HfCl4 on the bare tantalum (110) surface, adsorbed without dissociation, 0.81/nm²
functional: r2SCAN+rVV10
remark: partly dissociated, with a bond stretched by over 18%
shortest adsorbate–surface Hf–Ta distance: 2.76 Å
shortest adsorbate–surface Cl–Ta distance: 2.59 Å
largest adsorption-induced change in Hf-Cl bond length: 0.532 Å